Relaxed structures from a DFT study of Ir(MeCp) adsorbed on Ir(100)

They can include metastable forms and reference structures, such as a clean host or a free molecule. Learned potentials proposed many of the starting structures, and made any amorphous part.

A slab (C6H7Ir81), relaxed in rev-vdW-DF2 with the first 48 atoms held:
94
Lattice="10.9144 0 0 0 10.9144 0 0 0 25" pbc="T T F"
Ir 0 0 6
Ir 2.729 0 6
Ir 5.457 0 6
Ir 8.186 0 6
Ir 0 2.729 6
Ir 2.729 2.729 6
Ir 5.457 2.729 6
Ir 8.186 2.729 6
Ir 0 5.457 6
Ir 2.729 5.457 6
Ir 5.457 5.457 6
Ir 8.186 5.457 6
Ir 0 8.186 6
Ir 2.729 8.186 6
Ir 5.457 8.186 6
Ir 8.186 8.186 6
Ir 1.364 1.364 7.929
Ir 4.093 1.364 7.929
Ir 6.822 1.364 7.929
Ir 9.55 1.364 7.929
Ir 1.364 4.093 7.929
Ir 4.093 4.093 7.929
Ir 6.822 4.093 7.929
Ir 9.55 4.093 7.929
Ir 1.364 6.822 7.929
Ir 4.093 6.822 7.929
Ir 6.822 6.822 7.929
Ir 9.55 6.822 7.929
Ir 1.364 9.55 7.929
Ir 4.093 9.55 7.929
Ir 6.822 9.55 7.929
Ir 9.55 9.55 7.929
Ir 0 0 9.859
Ir 2.729 0 9.859
Ir 5.457 0 9.859
Ir 8.186 0 9.859
Ir 0 2.729 9.859
Ir 2.729 2.729 9.859
Ir 5.457 2.729 9.859
Ir 8.186 2.729 9.859
Ir 0 5.457 9.859
Ir 2.729 5.457 9.859
Ir 5.457 5.457 9.859
Ir 8.186 5.457 9.859
Ir 0 8.186 9.859
Ir 2.729 8.186 9.859
Ir 5.457 8.186 9.859
Ir 8.186 8.186 9.859
Ir 1.365 1.365 11.818
Ir 4.087 1.364 11.829
Ir 6.822 1.364 11.827
Ir 9.557 1.365 11.828
Ir 1.363 4.086 11.83
Ir 4.099 4.1 11.807
Ir 6.822 4.093 11.819
Ir 9.543 4.1 11.806
Ir 1.364 6.821 11.826
Ir 4.094 6.821 11.819
Ir 6.821 6.821 11.818
Ir 9.549 6.821 11.819
Ir 4.1 9.543 11.806
Ir 6.822 9.549 11.819
Ir 9.542 9.542 11.805
Ir 1.364 9.557 11.828
Ir 5.454 2.733 13.637
Ir 8.19 2.733 13.637
Ir 2.733 5.455 13.638
Ir 5.457 5.457 13.641
Ir 8.186 5.458 13.641
Ir 10.909 5.455 13.637
Ir 2.733 8.19 13.637
Ir 5.457 8.186 13.641
Ir 8.186 8.185 13.64
Ir 10.909 8.19 13.636
Ir 5.454 10.91 13.637
Ir 8.19 10.91 13.637
Ir 2.737 2.737 13.691
Ir 10.909 2.736 13.692
Ir 2.739 10.906 13.691
Ir 10.906 10.908 13.69
Ir 1.355 1.348 15.441
H 1.736 9.013 16.828
H 10.897 9.306 16.862
C 1.182 0.123 17.286
H 3.43 0.277 17.257
C 2.467 0.78 17.294
H 10.019 1.012 17.276
C 0.181 1.168 17.292
C 2.262 2.197 17.319
C 0.851 2.442 17.315
H 3.041 2.955 17.29
H 0.372 3.417 17.297
C 0.937 9.567 17.342
H 0.901 9.229 18.391

A slab (C6H7Ir81), relaxed in rev-vdW-DF2 with the first 48 atoms held:
94
Lattice="10.9144 0 0 0 10.9144 0 0 0 25" pbc="T T F"
Ir 0 0 6
Ir 2.729 0 6
Ir 5.457 0 6
Ir 8.186 0 6
Ir 0 2.729 6
Ir 2.729 2.729 6
Ir 5.457 2.729 6
Ir 8.186 2.729 6
Ir 0 5.457 6
Ir 2.729 5.457 6
Ir 5.457 5.457 6
Ir 8.186 5.457 6
Ir 0 8.186 6
Ir 2.729 8.186 6
Ir 5.457 8.186 6
Ir 8.186 8.186 6
Ir 1.364 1.364 7.929
Ir 4.093 1.364 7.929
Ir 6.822 1.364 7.929
Ir 9.55 1.364 7.929
Ir 1.364 4.093 7.929
Ir 4.093 4.093 7.929
Ir 6.822 4.093 7.929
Ir 9.55 4.093 7.929
Ir 1.364 6.822 7.929
Ir 4.093 6.822 7.929
Ir 6.822 6.822 7.929
Ir 9.55 6.822 7.929
Ir 1.364 9.55 7.929
Ir 4.093 9.55 7.929
Ir 6.822 9.55 7.929
Ir 9.55 9.55 7.929
Ir 0 0 9.859
Ir 2.729 0 9.859
Ir 5.457 0 9.859
Ir 8.186 0 9.859
Ir 0 2.729 9.859
Ir 2.729 2.729 9.859
Ir 5.457 2.729 9.859
Ir 8.186 2.729 9.859
Ir 0 5.457 9.859
Ir 2.729 5.457 9.859
Ir 5.457 5.457 9.859
Ir 8.186 5.457 9.859
Ir 0 8.186 9.859
Ir 2.729 8.186 9.859
Ir 5.457 8.186 9.859
Ir 8.186 8.186 9.859
Ir 1.363 1.371 11.828
Ir 4.1 1.357 11.806
Ir 6.822 1.363 11.819
Ir 9.542 1.357 11.805
Ir 1.365 4.093 11.818
Ir 4.087 4.093 11.829
Ir 6.822 4.093 11.827
Ir 9.557 4.093 11.828
Ir 1.363 6.815 11.83
Ir 4.099 6.828 11.807
Ir 6.822 6.822 11.819
Ir 9.543 6.828 11.806
Ir 4.094 9.55 11.819
Ir 6.821 9.55 11.818
Ir 9.549 9.55 11.819
Ir 1.364 9.55 11.826
Ir 2.733 0.004 13.637
Ir 5.457 0 13.64
Ir 8.186 0 13.64
Ir 10.909 0.004 13.636
Ir 5.454 2.724 13.636
Ir 8.19 2.724 13.637
Ir 5.454 5.462 13.637
Ir 8.19 5.461 13.637
Ir 2.733 8.183 13.638
Ir 5.457 8.186 13.641
Ir 8.186 8.186 13.641
Ir 10.91 8.183 13.637
Ir 2.74 2.72 13.69
Ir 10.906 2.723 13.69
Ir 2.737 5.466 13.69
Ir 10.909 5.464 13.693
Ir 1.357 4.076 15.441
H 1.737 0.826 16.825
H 10.899 1.121 16.871
H 3.438 2.999 17.247
C 0.943 1.381 17.344
C 1.19 2.851 17.287
C 2.476 3.505 17.289
H 10.03 3.746 17.287
C 0.192 3.899 17.297
C 2.276 4.922 17.315
C 0.864 5.171 17.317
H 3.056 5.678 17.282
H 0.388 6.147 17.302
H 0.914 1.043 18.393

A slab (C6H7Ir81), relaxed in rev-vdW-DF2 with the first 48 atoms held:
94
Lattice="10.9144 0 0 0 10.9144 0 0 0 25" pbc="T T F"
Ir 0 0 6
Ir 2.729 0 6
Ir 5.457 0 6
Ir 8.186 0 6
Ir 0 2.729 6
Ir 2.729 2.729 6
Ir 5.457 2.729 6
Ir 8.186 2.729 6
Ir 0 5.457 6
Ir 2.729 5.457 6
Ir 5.457 5.457 6
Ir 8.186 5.457 6
Ir 0 8.186 6
Ir 2.729 8.186 6
Ir 5.457 8.186 6
Ir 8.186 8.186 6
Ir 1.364 1.364 7.929
Ir 4.093 1.364 7.929
Ir 6.822 1.364 7.929
Ir 9.55 1.364 7.929
Ir 1.364 4.093 7.929
Ir 4.093 4.093 7.929
Ir 6.822 4.093 7.929
Ir 9.55 4.093 7.929
Ir 1.364 6.822 7.929
Ir 4.093 6.822 7.929
Ir 6.822 6.822 7.929
Ir 9.55 6.822 7.929
Ir 1.364 9.55 7.929
Ir 4.093 9.55 7.929
Ir 6.822 9.55 7.929
Ir 9.55 9.55 7.929
Ir 0 0 9.859
Ir 2.729 0 9.859
Ir 5.457 0 9.859
Ir 8.186 0 9.859
Ir 0 2.729 9.859
Ir 2.729 2.729 9.859
Ir 5.457 2.729 9.859
Ir 8.186 2.729 9.859
Ir 0 5.457 9.859
Ir 2.729 5.457 9.859
Ir 5.457 5.457 9.859
Ir 8.186 5.457 9.859
Ir 0 8.186 9.859
Ir 2.729 8.186 9.859
Ir 5.457 8.186 9.859
Ir 8.186 8.186 9.859
Ir 1.356 1.372 11.805
Ir 4.093 1.358 11.829
Ir 6.828 1.372 11.806
Ir 9.55 1.365 11.819
Ir 1.363 4.093 11.819
Ir 4.093 4.093 11.827
Ir 6.822 4.093 11.82
Ir 9.55 4.093 11.818
Ir 1.357 6.814 11.806
Ir 4.093 6.828 11.829
Ir 6.828 6.815 11.807
Ir 9.55 6.821 11.819
Ir 4.094 9.549 11.818
Ir 1.372 9.551 11.828
Ir 6.815 9.551 11.83
Ir 9.55 9.55 11.826
Ir 0.004 0.005 13.636
Ir 8.183 0.005 13.637
Ir 0 2.729 13.64
Ir 2.724 2.725 13.637
Ir 5.461 2.725 13.637
Ir 8.186 2.728 13.641
Ir 0 5.457 13.64
Ir 2.724 5.46 13.636
Ir 5.462 5.461 13.637
Ir 8.186 5.457 13.641
Ir 0.004 8.181 13.637
Ir 8.184 8.181 13.638
Ir 2.723 0.009 13.69
Ir 5.465 0.006 13.692
Ir 2.721 8.175 13.69
Ir 5.466 8.178 13.691
Ir 4.073 9.555 15.441
H 0.866 8.946 16.834
H 1.03 10.716 16.853
H 3.583 0.87 17.275
H 3.162 7.417 17.256
H 5.806 8.002 17.291
C 3.594 8.414 17.291
C 4.993 8.722 17.319
C 2.845 9.649 17.284
C 1.361 9.788 17.341
C 5.133 10.147 17.319
C 3.816 10.722 17.293
H 6.071 10.696 17.298
H 1.022 9.808 18.39

A slab (C6H7Ir81), relaxed in rev-vdW-DF2 with the first 48 atoms held:
94
Lattice="10.9144 0 0 0 10.9144 0 0 0 25" pbc="T T F"
Ir 0 0 6
Ir 2.729 0 6
Ir 5.457 0 6
Ir 8.186 0 6
Ir 0 2.729 6
Ir 2.729 2.729 6
Ir 5.457 2.729 6
Ir 8.186 2.729 6
Ir 0 5.457 6
Ir 2.729 5.457 6
Ir 5.457 5.457 6
Ir 8.186 5.457 6
Ir 0 8.186 6
Ir 2.729 8.186 6
Ir 5.457 8.186 6
Ir 8.186 8.186 6
Ir 1.364 1.364 7.929
Ir 4.093 1.364 7.929
Ir 6.822 1.364 7.929
Ir 9.55 1.364 7.929
Ir 1.364 4.093 7.929
Ir 4.093 4.093 7.929
Ir 6.822 4.093 7.929
Ir 9.55 4.093 7.929
Ir 1.364 6.822 7.929
Ir 4.093 6.822 7.929
Ir 6.822 6.822 7.929
Ir 9.55 6.822 7.929
Ir 1.364 9.55 7.929
Ir 4.093 9.55 7.929
Ir 6.822 9.55 7.929
Ir 9.55 9.55 7.929
Ir 0 0 9.859
Ir 2.729 0 9.859
Ir 5.457 0 9.859
Ir 8.186 0 9.859
Ir 0 2.729 9.859
Ir 2.729 2.729 9.859
Ir 5.457 2.729 9.859
Ir 8.186 2.729 9.859
Ir 0 5.457 9.859
Ir 2.729 5.457 9.859
Ir 5.457 5.457 9.859
Ir 8.186 5.457 9.859
Ir 0 8.186 9.859
Ir 2.729 8.186 9.859
Ir 5.457 8.186 9.859
Ir 8.186 8.186 9.859
Ir 1.364 1.363 11.804
Ir 4.104 1.371 11.837
Ir 6.822 1.374 11.826
Ir 9.539 1.371 11.837
Ir 1.364 4.091 11.813
Ir 4.099 4.085 11.837
Ir 9.545 4.086 11.837
Ir 1.364 6.82 11.8
Ir 4.083 6.818 11.802
Ir 6.822 6.812 11.809
Ir 9.561 6.818 11.802
Ir 1.364 9.545 11.804
Ir 4.089 9.544 11.814
Ir 6.822 9.536 11.816
Ir 9.555 9.544 11.814
Ir 6.822 4.087 11.851
Ir 0.02 2.72 13.642
Ir 2.709 2.72 13.642
Ir 0.011 5.464 13.632
Ir 2.718 5.464 13.632
Ir 0.005 8.186 13.634
Ir 2.724 8.186 13.634
Ir 5.449 8.161 13.627
Ir 8.194 8.161 13.627
Ir 0.02 10.904 13.634
Ir 2.708 10.904 13.634
Ir 5.382 5.502 13.689
Ir 8.261 5.502 13.688
Ir 5.465 10.889 13.655
Ir 8.179 10.889 13.655
Ir 5.414 2.658 13.819
Ir 8.23 2.658 13.819
Ir 6.822 4.307 15.327
C 6.07 0.357 15.659
C 7.574 0.356 15.658
C 5.633 1.78 15.835
C 8.012 1.779 15.834
H 4.669 1.934 16.335
H 8.976 1.933 16.334
H 5.569 10.504 16.266
H 8.074 10.503 16.265
C 6.823 2.547 16.372
C 6.823 2.847 17.872
H 5.932 3.414 18.177
H 7.721 3.405 18.178
H 6.818 1.892 18.432
